compound	system	functional	remark	Ir 4f7/2 core-level binding energy relative to EF (calibrated against one experimental peak) [eV]	EB(Ir 4f7/2) − EB(substrate Ir 4f7/2) [eV]	initial-state contribution to the Ir 4f7/2 core-level shift relative to the substrate peak [eV]	ΔBE_final(Ir 4f7/2) vs. substrate peak [eV]
pristine iridium (111) substrate	surface Ir atom (bonded to 9 Ir, and to Ge of the adsorbate; 0.1 Å above the adsorbate-free surface's top heavy atom) beside reacted GeCl4 (split into Cl3Ge (on Ir) and Cl (on Ir)), coverage 0.98 per nm²	r²SCAN ΔSCF on r²SCAN+rVV10 geometries	its lab check passed, but had no case like this; other products may be lower	60.64	-0.17	-0.35	0.18